Computed values

| Compound | Space group | Method | Smallest first-neighbour distance of aluminum [Å] | Largest Al–ligand distance in the first coordination shell [Å] |
|---|---|---|---|---|
| monoclinic In₃GaAl₂N₆ | Cm | GGA-PBE | 1.889 | 1.967 |
| monoclinic GaAlS₃ | Cc | r²SCAN | 2.183 | 2.301 |